yttrium-doped HfO2 in the polar Pca2_1 phase, Y on 6.25% of cation sites with compensating V_O on 1.56% of O sites ((111) film at +2% biaxial strain, one quasi-random Hf30Y2O63 cell) was studied in r2SCAN+rVV10, where its density equals 9.912 g/cm³ and its effective polar phonon frequency equals 277 cm-1.
Within r2SCAN+rVV10, Y-doped wurtzite Zn0.67Mg0.33O with Y on 12.5% of cation sites and charge-compensating vacancies on 6.25% of cation sites (stress-free, one quasi-random Zn23Mg16Y6O48 cell) is found to have a density of 4.596 g/cm³, an effective polar phonon frequency (perpendicular to c) of 374 cm-1 and an effective polar phonon frequency (along c) of 316 cm-1.
Pca2₁ ZrO2 with Lu on 12.5% and Ta on 12.5% of the cation sites (stress-free, one quasi-random Zr24Lu4Ta4O64 cell) was studied in r2SCAN+rVV10, where its density equals 7.109 g/cm³ and its effective polar phonon frequency equals 300 cm-1.
tetragonal (P42/nmc) HfO2 with N on 3.12% of the anion sites and compensating vacancies on 1.56% of the O sites (clamped to the polar phase's (111) plane at -2% biaxial strain, in its own lowest orientation, Hf32O61N2 cell) was studied in r2SCAN+rVV10 (remark: the tetragonal cell is distorted, and is tetragonal only on average), where its density equals 10.516 g/cm³ and its effective polar phonon frequency equals 241 cm-1.
P21/c Hf0.5Zr0.5O2 with 6.25% of the cations replaced by Al, charge-balanced by O vacancies at 1.56% site concentration (clamped to the polar phase's (001) plane at -3% biaxial strain, in its own lowest orientation, one quasi-random Hf15Zr15Al2O63 cell) was studied in r2SCAN+rVV10, where its density equals 8.016 g/cm³ and its effective polar phonon frequency equals 365 cm-1.
t-Hf0.5Zr0.5O2 (space group P42/nmc) co-doped with 12.5% Al and 6.25% Ti on cation sites plus 3.12% compensating V_O per O site (stress-free, one quasi-random Hf13Zr13Al4Ti2O62 cell) was studied in r2SCAN+rVV10 (remark: the tetragonal cell is distorted, and is tetragonal only on average), where its density equals 7.432 g/cm³ and its effective polar phonon frequency equals 245 cm-1.
P21/c Hf0.5Zr0.5O2 with 12.5% of the cations replaced by Ti (clamped to the polar phase's (001) plane at +2% biaxial strain, in its own lowest orientation, one quasi-random Hf14Zr14Ti4O64 cell) was studied in r2SCAN+rVV10, where its density equals 7.578 g/cm³ and its effective polar phonon frequency equals 336 cm-1.
solid Ti(C5Me5)(C6H13N2)(Me)2 (C6H13N2 has SMILES CCN=C(C)[N-]CC) (molecular crystal, space group P212121, 4 formula units per primitive cell, hypothetical packing copied from the Hf analogue) was studied in rev-vdW-DF2, where its density equals 1.161 g/cm³, its shortest lattice constant equals 8.060 Å, its middle lattice constant equals 14.866 Å and its longest lattice constant equals 15.585 Å.
Within r2SCAN+rVV10, P21/c ZrO2 with 6.25% of the cations replaced by Yb, charge-balanced by O vacancies at 1.56% site concentration (stress-free, one quasi-random Zr30Yb2O63 cell) is found to have a density of 6.016 g/cm³ and an effective polar phonon frequency of 345 cm-1.
t-Hf0.5Zr0.5O2 (space group P42/nmc) co-doped with 6.25% Y and 3.12% Ti on cation sites plus 1.56% compensating V_O per O site (stress-free, one quasi-random Zr15Hf14Y2TiO63 cell) was studied in r2SCAN+rVV10, where its density equals 7.949 g/cm³ and its effective polar phonon frequency equals 225 cm-1.
Within r2SCAN+rVV10, tetragonal ZrO2 (P42/nmc) in which yttrium takes 12.5% of the metal sites by successively filling neighboring metal planes normal to the polar phase's c axis and is compensated by vacancies at 3.12% of the oxygen positions (stress-free, Zr28Y4O62 cell) (remark: the tetragonal cell is distorted, and is tetragonal only on average; the atoms moved further after the cell was relaxed, which leaves some stress) is found to have a density of 5.960 g/cm³.
Within r2SCAN+rVV10, Pca2₁ HfO2 with La on 6.25% and Ta on 6.25% of the cation sites ((001) film at +2% biaxial strain, one quasi-random Hf28La2Ta2O64 cell) is found to have a density of 9.956 g/cm³ and an effective polar phonon frequency of 269 cm-1.
O atoms dispersed at random in the lattice interstices of tetragonal Al3Ru2 in #139 (3.0 per 100 lattice sites) was studied in GGA-PBEsol, where its density equals 6.87 g/cm³ and its volume change from the perfect crystal with as many sites (uncertain by 0.5 points or more) equals 2.3 %.
the amorphous form of Si3N4 was studied in r2SCAN+rVV10 (remark: a learned potential made the glass), where its density equals 3.08 g/cm³.
Within r2SCAN+rVV10, monoclinic (P21/c) Hf0.5Zr0.5O2 with Gd on 6.25% of the cation sites and compensating vacancies on 1.56% of the O sites (clamped to the polar phase's (001) plane at +1% biaxial strain, in its own lowest orientation, one quasi-random Hf15Zr15Gd2O63 cell) is found to have a density of 7.884 g/cm³ and an effective polar phonon frequency of 334 cm-1.
Within r2SCAN+rVV10, dysprosium-doped ZrO2 in the polar Pca2_1 phase, Dy on 12.5% of cation sites with compensating V_O on 3.12% of O sites (stress-free, one quasi-random Zr28Dy4O62 cell) (remark: a more distorted form of the stress-free polar phase is lower) is found to have a density of 6.260 g/cm³ and an effective polar phonon frequency of 285 cm-1.